DFT results

Formula & System & Method & Remark & Outward kinetic energy left to the TiO2 once it has escaped (estimated after a recoil of 16.89 eV) [eV] \\
\hline
initially bare TiN(100), then modified (added O: 5.6 per nm²) & recoil ejection of TiO2 from the surface, kick along the outward normal to the group TiO2 as a whole with ligands that it shared with its neighbours, which has 2 Ti-N and 2 O-Ti bonds to the surface and whose Ti lies 1.04 Å below the highest atom, 0.71 nm² cell at 0 K & r²SCAN molecular dynamics & not checked against measurements & 1.09 \\